We ran r²SCAN+rVV10 on K2S3(110) (Cmc2_1) on SrS2(100) (I4/mcm) and found that its interface separation energy is 0.561 J/m2, its shortest nearest-neighbour distance across the interface is 2.98 angstrom and its interface dipole Δ is -0.904 eV.
We ran r²SCAN+rVV10 on ZnAs(001) (Pbca) on MgSiAs2(100) (I-42d) and found that its interface separation energy is 0.986 J/m2, its shortest nearest-neighbour distance across the interface is 2.33 angstrom and its interface dipole Δ is 0.219 eV.
When InGaAs2(100) (P-4m2) [zincblende (110)] on GaAs(110) (F-43m) is calculated with r²SCAN+rVV10, the interface separation energy is 1.63 J/m2, the shortest nearest-neighbour distance across the interface is 2.43 angstrom and the interface dipole Δ is 0.0687 eV.
When KI(100) (Fm-3m) on RbI(100) (Fm-3m) is calculated with r²SCAN+rVV10, the interface separation energy is 0.312 J/m2, the shortest nearest-neighbour distance across the interface is 3.52 angstrom and the interface dipole Δ is 0.266 eV.
We ran r²SCAN+rVV10 on ZrIr3(110) (Pm-3m) on La2Zr2O7(110) (Fd-3m) (remark: this method failed a lab check: work of separation) and found that its interface separation energy is 1.50 J/m2.
When I4/mcm Fe2B(001) on P-6m2 MoP(10-10) is calculated with r²SCAN+rVV10, the interface separation energy is 4.46 J/m2, the shortest nearest-neighbour distance across the interface is 2.23 angstrom and the work function of Fe2B minus that of MoP is -0.621 eV.
We ran r²SCAN+rVV10 on LaSF(001) (P4/nmm) on GaAs(110) (F-43m), coincidence cell 2 and found that its interface separation energy is 0.407 J/m2, its shortest nearest-neighbour distance across the interface is 2.30 angstrom and its interface dipole Δ is -0.605 eV.
We ran r²SCAN+rVV10 on NaF(100) (Fm-3m) on ZrO2(100) (Pca2_1) and found that its interface separation energy is 0.813 J/m2, its shortest nearest-neighbour distance across the interface is 2.17 angstrom and its interface dipole Δ is -2.73 eV.